Computed values

With PBEsol, we obtain for neptunium disilicide (NpSi$_{2}$) (C2/c) (+2% (010) biaxial strain) a net magnetic moment μ of 0.00 μB per atom.
With LDA, we obtain for molybdenum ruthenium iridium oxide (MoRuIrO$_{6}$) (P3m1) (-3.6% (0001) biaxial strain) a net magnetic moment μ of 0.15 μB per atom.
Calculations on cobalt indium germanide (Co$_{2}$InGe) (Fm-3m) with r2SCAN+SOC yield a net magnetic moment μ of 0.41 μB per atom.
With PBEsol, we obtain for NbFe4Rh (F-43m) (spins up-up-down-down) a net magnetic moment μ of 0.00 μB per atom.